Computed values

LDA run on BaTiF6, thin film exposing the (11-20) face, film thickness ~7 Å finished: ionization energy = 9.5 eV
PBEsol run on tetragonal ordered Pt3Si0.5Ge0.5 (I-42m, No. 121) finished: volume = 15 Å3/atom
HSE06 run on tetragonal Sr4PbS5 (I4/mmm, No. 139), (100) surface plane, slab thickness = 4.2 Å finished: computed bandgap = 3.0 eV
r2SCAN run on Zr4RuRh (P4/mmm), (110) surface, 6.9 Å film finished: computed bandgap = 0.0 eV
optB88-vdW run on orthorhombic Au3In4Sb2 (Immm, No. 71), (010) surface plane, slab thickness = 9.4 Å finished: electronic density of states near the Fermi level (within about 0.2 eV) = 0.362 states/eV per atom
PBEsol run on triclinic La5Ru2 (P-1, No. 2), Au-for-Ru substitution (Au_Ru), 1 in every 8 substituted finished: electronic density of states near the Fermi level (within about 0.4 eV) = 1.040 states/eV per atom
AM05 run on cubic LiAl3Cu12 (Im-3m, No. 229) (remark: doubtful: it includes the strain energy of another functional's geometry) finished: mixing energy relative to LiCu3 and AlCu3 in the Pm-3m structure = -9.317 meV atom⁻¹
PBEsol run on monoclinic LiO2 (P2_1/c, No. 14), neutral vacant O site (Va_O) (4-fold site), cell size N_atoms = 24 (remark: doubtful) finished: net spin magnetisation per cell = 1.997 μ_B